DFT results

SevenNet-l3i5 (machine-learned potential) predicts that Au substituting for B (6-fold site) in MgB4 (Pnma) (1 in 32) has a substitution energy of 3.06 eV.

SevenNet-l3i5 (machine-learned potential) gives Re substituting for Zn in ZnSnSb2 (I-42d) (1 in 8) a substitution energy of 2.61 eV.

rVV10 predicts that Nb substituting for Mo (site 1 of 2) in WTiMo2S8 (P3m1) (1 in 6) has a substitution energy of -0.60 eV.

r²SCAN gives Zn on the Ga site in Ga₂Cu₂S₃Te (C2, No. 5) (site fraction 1/8) a substitution energy of 0.19 eV.

PET-MAD-S 1.6 (machine-learned potential) gives In substituting for Au (next to 10 Au and 2 Ni) in NiAu7 (Fm-3m) (1 in 28) a substitution energy of -0.61 eV.

TM predicts that Hf on the Zn site (site 2 of 2) in 4H-zinc(II) sulfide (P6₃mc, No. 186) (site fraction 1/16) (remark: doubtful: it includes the strain energy of another functional's geometry) has a substitution energy of 1.85 eV.

PET-MAD-S 1.6 (machine-learned potential) predicts that Sn substituting for Ge (site 1 of 2) in La8Ge5Bi (I-4) (1 in 10) has a substitution energy of 0.28 eV.

mBEEF gives Lu on the Sc site (8-fold site) in Ni₂PtSc₃ (P4/mmm, No. 123) (site fraction 1/12) (remark: doubtful: it includes the strain energy of another functional's geometry) a substitution energy of 0.10 eV.

GGA-PBEsol predicts that Y substituting for Ca (15-fold site) in Ca3Cu8Ga3 (P-1) (1 in 6) has a substitution energy of -0.76 eV.

HSE06 gives Pb on the In site in In₂Cu₃Pd₃ (Pmmm, No. 47) (site fraction 1/8) a substitution energy of 1.03 eV.

vdW-DF3-opt2 predicts that Ge on the Al site (site 2 of 2) in Al₂GaSc₂N₅ (R3m, No. 160) (site fraction 1/8) has a substitution energy of 4.05 eV.

GGA-PBEsol predicts that Cl on the P site in Y₆SbP₂Se₃ (P1̄, No. 2) (site fraction 1/6) has a substitution energy of 0.81 eV.

MACE-MPA-0 (machine-learned potential) predicts that Al on the Zn site (site 1 of 2) in ordered Cd₀.₄Zn₀.₆O (Imm2, No. 44) (site fraction 1/9) has a substitution energy of -3.58 eV.

SG4 predicts that Mg on the Sc site in scandium arsenide (ScAs) (P6₃/mmc, No. 194) (site fraction 1/16) has a substitution energy of 2.16 eV.

GGA-PBEsol gives Ag on the Zn site (site 1 of 2) in Zn₂Sr₂As₃ (C2/m, No. 12) (site fraction 1/12) a substitution energy of 0.53 eV.

SOGGA gives Sb on the Sn site (next to 2 Ge and 2 Sn) in ordered Sn₀.₄Ge₀.₆ (C2, No. 5) (site fraction 1/12) (remark: doubtful: it includes the strain energy of another functional's geometry) a substitution energy of 0.56 eV.

r2SCAN+SOC predicts that V substituting for Nb (4-fold site) in Nb5Si3 (Fmmm) (1 in 20) has a substitution energy of 0.05 eV.

GGA-PBEsol gives Mg on the Sn site (next to 4 Si) in ordered Si₀.₅Ge₀.₂₅Sn₀.₂₅ (P1, No. 1) (site fraction 1/8) a substitution energy of 0.33 eV.

LDA predicts that Au on the Pt site in Pt₂LaMg₂ (I4/mmm, No. 139) (site fraction 1/10) (remark: doubtful: it includes the strain energy of another functional's geometry) has a substitution energy of 0.52 eV.

PET-OMat-S (machine-learned potential) gives Se on the Sb site in ordered AlAs₀.₅Sb₀.₅ (C2/m, No. 12) (site fraction 1/18) a substitution energy of -1.07 eV.

GGA-PBEsol gives Li on the Si site in ditantalum silicide (Ta₂Si) (I4/mcm, No. 140) (site fraction 1/8) a substitution energy of 2.77 eV.

HSE06 gives Tl substituting for Ga in InGaAs2 (R-3m) (1 in 7) (remark: doubtful: it includes the strain energy of another functional's geometry) a substitution energy of 0.65 eV.

r²SCAN gives Cr on the Cd site in wurtzite-stannite CdCu₂SiS₄ (site fraction 1/4) a substitution energy of 0.42 eV.

vdW-DF-cx predicts that Hf on the vanadium site in a sheet of CdV₂Br₆ (site fraction 1/10) (remark: doubtful: it includes the strain energy of another functional's geometry) has a substitution energy of 0.07 eV.